PBEsol on HSE06 geometries run on wurtzite AlN in P63mc, K on Al's site, charge +1, spin 3/2, about C3v symmetry, nucleus: N with 3 Al at 1.89 to 1.91 Å and 1 K at 2.33 Å, with the most spin, mean of 3 alike (remark: a state with opposed spins is lower; the ground state is unsure) finished: isotropic ¹⁴N hyperfine coupling a = 5.18 MHz, axial ¹⁴N hyperfine coupling b (A∥ = a + 2b) = 10.1 MHz, quadrupole coupling eQVzz/h of ¹⁴N = 3.98 MHz, net spin on the atom (in its Voronoi cell) = 0.642 electrons